Simulation summary

Within ωB97M-V//ωB97X-D3(BJ), the gas-phase dissociation GaF3(SMe2)⁻ (in loosely held pieces) → GaF2(SMe2)⁻ (as loosely held pieces) + F (remark: not checked against measurements) is found to have a fragmentation energy at 0 K of 4.14 eV.
the gas-phase dissociation Ti(NMe2)2(OH)⁻ → Ti(NMe2)2⁻ + OH was studied in ωB97M-V//ωB97X-D3(BJ) (remark: not checked against measurements; a ground state's spin is unsure; spin-contaminated), where its fragmentation energy at 0 K equals 4.90 eV.
loss of CO from gas-phase Fe(C2H4)(CO)4⁺ to form Fe(C2H4)(CO)3⁺ was studied in ωB97M-V//ωB97X-D3(BJ) (remark: not checked against measurements; far from the other functionals; the double hybrid and the other functionals disagree; a ground state's spin is unsure), where its fragmentation energy at 0 K equals 0.61 eV.
Within ωB97M-V//ωB97X-D3(BJ), the gas-phase dissociation SiCl(NHMe)⁻ → SiCl + NHMe⁻ (remark: not checked against measurements) is found to have a fragmentation energy at 0 K of 4.03 eV.
Within ωB97M-V//ωB97X-D3(BJ), elimination of a neutral In atom from gaseous In(O2CH)⁻ to form O2CH⁻ (remark: not checked against measurements) is found to have a fragmentation energy at 0 K of 1.30 eV.
Within ωB97M-V//ωB97X-D3(BJ), the gas-phase dissociation La(iPrCp)⁺ (rearranged) → La⁺ + iPrCp (remark: not checked against measurements; an atom's spin-orbit lowering may be too small) is found to have a fragmentation energy at 0 K of 4.97 eV.
Within ωB97M-V//ωB97X-D3(BJ), the gas-phase dissociation Se(iPr)2⁺ → Se(iPr)⁺ + iPr (remark: not checked against measurements) is found to have a fragmentation energy at 0 K of 3.19 eV.
the gas-phase dissociation AlH2(NMe2)⁻ → AlH2 + NMe2⁻ was studied in ωB97M-V//ωB97X-D3(BJ) (remark: not checked against measurements; the ion is at best metastable), where its fragmentation energy at 0 K equals 3.51 eV.
the gas-phase dissociation CuEt⁻ → Cu + C2H5⁻ was studied in ωB97M-V//ωB97X-D3(BJ) (remark: not checked against measurements), where its fragmentation energy at 0 K equals 2.74 eV.
the gas-phase reaction WOCl2⁻ → WOCl⁻ + Cl was studied in ωB97M-V//ωB97X-D3(BJ) (remark: not checked against measurements; a ground state's spin is unsure), where its fragmentation energy at 0 K equals 4.73 eV.
Within ωB97M-V//ωB97X-D3(BJ), the gas-phase dissociation GeH2Et⁺ → GeH2 + C2H5⁺ (remark: not checked against measurements) is found to have a fragmentation energy at 0 K of 2.80 eV.
Within ωB97M-V//ωB97X-D3(BJ), the gas-phase dissociation SiH2(NEtMe)⁺ → SiH2⁺ + NEtMe (remark: not checked against measurements) is found to have a fragmentation energy at 0 K of 5.75 eV.
the gas-phase dissociation CF3OCH3⁻ (in loosely held pieces) → CF3⁻ + OCH3 (parent molecule: methyl trifluoromethyl ether) was studied in ωB97M-V//ωB97X-D3(BJ) (remark: not checked against measurements), where its fragmentation energy at 0 K equals 3.10 eV.
the gas-phase dissociation SbOBr2⁻ → SbOBr + Br⁻ was studied in ωB97M-V//ωB97X-D3(BJ) (remark: not checked against measurements), where its fragmentation energy at 0 K equals 2.04 eV.
Within ωB97M-V//ωB97X-D3(BJ), loss of PF3 from gas-phase RhH(PF3)4⁺ to form RhH(PF3)3⁺ (remark: not checked against measurements) is found to have a fragmentation energy at 0 K of 1.32 eV.
the gas-phase dissociation GeMe2I2⁺ (rearranged) → GeMeI2⁺ + CH3 was studied in ωB97M-V//ωB97X-D3(BJ) (remark: not checked against measurements), where its fragmentation energy at 0 K equals 1.70 eV.